GeO$_5$S (C2/c, no. 15), element: O | r²SCAN, with a core hole | mean O 1s core-level binding energy from core-hole calculations 529.73 eV | largest O 1s core-level shift between any two sites 1.81 eV
KReO$_6$C (I$\bar{4}$, no. 82), element: O | r²SCAN, with a core hole | mean O 1s core-level binding energy from core-hole calculations 529.88 eV | largest O 1s core-level shift between any two sites 3.67 eV
TaCuO$_3$ (R$\bar{3}$c, no. 167), element: O | r²SCAN, with a core hole | mean O 1s core-level binding energy from core-hole calculations 530.24 eV | largest O 1s core-level shift between any two sites 0.00 eV
Li2CuTaO4 (P2/c), element: O | r²SCAN, with a core hole | mean O 1s core-level binding energy from core-hole calculations 529.99 eV | largest O 1s core-level shift between any two sites 0.37 eV